Computed values

## wurtzite AlN [P63mc], Ag on Al's site, charge -2
GGA-PBEsol results
remark: from a small supercell, whose images affect the defect strongly
distance from Ag to N (the nearest N): 2.21 Å
stretching force constant between Ag and N (the nearest N): 4.7 eV/Å²
distance from Ag to N (the 2nd to 4th nearest N): 2.21 Å
stretching force constant between Ag and N (the 2nd to 4th nearest N): 5.3 eV/Å²